Computed values

monoclinic Ga2Li2S3Se (C2, No. 5) was studied in r²SCAN+D3(BJ)-ATM, where its mean electronic dielectric constant ε∞ equals 4.790 and its polarization-averaged long-wavelength refractive index equals 2.189.
Within r²SCAN+D3(BJ), tetragonal ordered Mg0.6Zn0.4Te (I-4m2, No. 119) (+2.25% uniaxial strain along [001], other dimensions held) is found to have a mean electronic dielectric constant ε∞ of 5.977, a polarization-averaged long-wavelength refractive index of 2.445 and a refractive index difference ne − no of -0.025.
cubic AgBC4P4 (P-43m, No. 215) was studied in AM05, where its mean electronic dielectric constant ε∞ equals 3.706, its polarization-averaged long-wavelength refractive index equals 1.925 and its refractive index difference ne − no equals 0.000.
Experiment gives FOY (P4/nmm) a refractive index of 1.728 (tetragonal, at 589 nm, middle principal value). tetragonal FOY was studied in HLE16, where its mean electronic dielectric constant ε∞ equals 3.009, its polarization-averaged long-wavelength refractive index equals 1.735 and its refractive index difference ne − no equals -0.141.
triclinic Ba2SnPb3O6 (barium tin lead oxide) (P1, No. 1) was studied in PBEsol, where its mean electronic dielectric constant ε∞ equals 5.871 and its polarization-averaged long-wavelength refractive index equals 2.423.
cubic Na2LiAlH6 (sodium lithium aluminum hydride) (Fm-3m, No. 225) was studied in PBEsol, where its mean electronic dielectric constant ε∞ equals 3.772, its polarization-averaged long-wavelength refractive index equals 1.942 and its refractive index difference ne − no equals 0.000.
monoclinic Au2Cu2O4PbSn (C2, No. 5) was studied in r²SCAN (remark: doubtful), where its mean electronic dielectric constant ε∞ equals 8.579 and its polarization-averaged long-wavelength refractive index equals 2.929.
tetragonal ordered Ga0.2Al0.8N (I-4, No. 82) was studied in r²SCAN+D3(BJ), where its mean electronic dielectric constant ε∞ equals 4.466, its polarization-averaged long-wavelength refractive index equals 2.113 and its refractive index difference ne − no equals -0.001.
Within PBEsol, orthorhombic N3SbZn2 (Cmc2_1, No. 36) (on the lattice of Zn2PN3) (remark: doubtful) is found to have a mean electronic dielectric constant ε∞ of 7.548 and a polarization-averaged long-wavelength refractive index of 2.747.
monoclinic SrLaAgSe3 (strontium lanthanum silver selenide) (C2/m, No. 12) was studied in PBEsol (remark: doubtful), where its mean electronic dielectric constant ε∞ equals 8.076 and its polarization-averaged long-wavelength refractive index equals 2.842.
Within LDA, rhombohedral LiIrS2 (lithium iridium sulfide) (R-3m, No. 166) (remark: doubtful) is found to have a mean electronic dielectric constant ε∞ of 11.59 and a polarization-averaged long-wavelength refractive index of 3.405.
tetragonal CsLi2VO4 (cesium lithium vanadium oxide) (I-42m, No. 121) was studied in BLYP, where its mean electronic dielectric constant ε∞ equals 3.252, its polarization-averaged long-wavelength refractive index equals 1.803 and its refractive index difference ne − no equals 0.034.
Within r²SCAN, trigonal F6Li2Zr is found to have a mean electronic dielectric constant ε∞ of 2.267, a polarization-averaged long-wavelength refractive index of 1.506 and a refractive index difference ne − no of 0.009.
monoclinic AlTaO4 (aluminum tantalum oxide) (C2/m, No. 12) was studied in r²SCAN+D3(BJ), where its mean electronic dielectric constant ε∞ equals 3.647 and its polarization-averaged long-wavelength refractive index equals 1.910.
monoclinic C4KN4Na3 (Pm, No. 6) was studied in r²SCAN+D4, where its mean electronic dielectric constant ε∞ equals 1.635 and its polarization-averaged long-wavelength refractive index equals 1.279.
Within r²SCAN, TlGaF6 (R-3) is found to have a mean electronic dielectric constant ε∞ of 2.554, a polarization-averaged long-wavelength refractive index of 1.598 and a refractive index difference ne − no of 0.023.